Computed values

We ran DFT (r2SCAN) on AlVZr2N2 [Imm2] (on the lattice of Ti2VAlN2) (remark: doubtful: the average over energy may be far from the value at the Fermi level itself, and can even change the other way) and found that its D(E) averaged from about 0.2 eV below to about 0.2 eV above E_F is 0.560 states/eV per atom.
When Mo4Ta [I4/mmm] is calculated with mBEEF, the D(E) averaged from about 0.2 eV below to about 0.2 eV above E_F is 0.439 states/eV per atom.